| Crystal | Space group | Functional | 4p-projected electron count per As site in the occupied bands | As 4p-band center vs. EF (occupied states) [eV] |
|---|---|---|---|---|
| As2RuTi6 | P-62m | r2SCAN meta-GGA | 3.9 | -4.15 |